Simulation summary

- Ca5 In1 Pd2 (110) in I4/mcm, tetragonal, outermost layer a half-occupied layer of Ca4Pd2, subsurface Pd: r²SCAN Ca surface-atom displacement along the outward normal, referenced to the slab center -0.28 Å, Pd surface-atom displacement along the outward normal, referenced to the slab center -0.33 Å
- tetragonal BaTiO3 in P4mm, interstitial Ba: r2SCAN with HSE06 band edges (remark: By its imaginary polar vibration the perfect crystal would distort at 0 K, and these numbers are for the undistorted form) transition level ε(2+/+) measured down from the CBM 0.00 eV, transition level ε(+/0) measured down from the CBM 0.00 eV
- Mg5 Ni1 O6 (10-1) in C2/m, monoclinic, outermost layer Mg5 Ni1 O6, subsurface Mg5 Ni1 O6: r2SCAN+U O surface-atom displacement along the outward normal, referenced to the slab center 0.02 Å, Mg surface-atom displacement along the outward normal, referenced to the slab center -0.02 Å, Ni surface-atom displacement along the outward normal, referenced to the slab center -0.04 Å
- Ni3PdSi4 in P21/m, dilute As solute: r²SCAN (remark: it replaces Si; with a chemical potential of -0.1 eV for the replaced atom) impurity solution energy relative to its pure element 0.56 eV
- Sc3C4 in P4/mnc, neutral Sc vacancy, site 16i at 0.1 0.71 0.14, Sc-rich: r²SCAN energy of formation 5.0 eV
- Fe2 Rb4 S5 (01-1) in P-1, triclinic, outermost layer Rb, subsurface 2 Rb, from the bulk band edges: r2SCAN+rVV10 E_vac − E_CBM 2.3 eV
- SrMoxCr1−xO4 (x = 0.5) in I4_1/a, tetragonal, random substitutional alloy: HSE calculated bandgap 4.1 eV
- calcium ferrite-type MgAl2O4 in Pnma, orthorhombic, point defect V(Mg): HSE (remark: further charges may be stable) transition level ε(2+/0) measured from the VBM 0.85 eV, transition level ε(2+/0) measured down from the CBM 6.28 eV, transition level ε(0/2−) measured from the VBM 1.32 eV, transition level ε(0/2−) measured down from the CBM 5.81 eV
- P3 Sn4 (10-11) in R-3m, rhombohedral, outermost layer P, subsurface Sn, Sn, P and Sn: r²SCAN WF 4.6 eV
- Ni1 S6 Ti3 (0001) in R-3, rhombohedral, outermost layer Ni, subsurface 3 S: r²SCAN WF 4.3 eV
- alpha-PtO2 in P6_3mc, hexagonal, point defect Li(i): r2SCAN+rVV10 with HSE06 band edges (remark: further charges may be stable) E_ZPL (hole capture, initial charge 0) 2.60 eV, E_rel (h⁺ capture at q = 0) 0.66 eV, mean phonon energy E_ph for capture of a hole by the 0 charge state 50 meV, Huang–Rhys factor S (lower bound, hole capture, q = 0) 13.2, ΔE_b (classical, nonradiative hole capture, q = 0) 1.40 eV, luminescence band maximum for radiative capture of a hole by the defect with charge 0 1.93 eV
- MgCu4Sn-type LaMgNi4 (111), outermost layer Ni, subsurface La and, on the other side, outermost layer Mg, subsurface 3 Ni: r²SCAN surface energy γ̄ (mean of top and bottom surfaces) 1.56 J/m^2, mean tensile surface stress averaged over in-plane directions 2.5 N/m
- Ba2 Re6 S11 (10-14) in R-3c, rhombohedral, outermost layer S, subsurface S, Re and S, from the bulk band edges: r²SCAN IP 4.5 eV
- ZrGe0.65Si0.35O4 in I41/a, random alloy: HSE calculated bandgap 5.8 eV
- Nb2 O6 Sr1 (10-1) in C2/m, monoclinic, outermost layer O, subsurface O and Nb: r²SCAN height of occupied surface states above the valence-band maximum (VBM) 0.78 eV, isotropic surface stress f (tensile positive) 1.7 N/m
- As4 Cd2 Si1 in Pnma, orthorhombic, point defect Sn(As), site 4c at 0.11 0.25 0.43, in the growth that favours it most: r2SCAN with HSE06 band edges formation energy in the 0 charge state with the Fermi level at the valence band maximum 1.06 eV, formation energy in the -1 charge state with the Fermi level at the valence band maximum 1.08 eV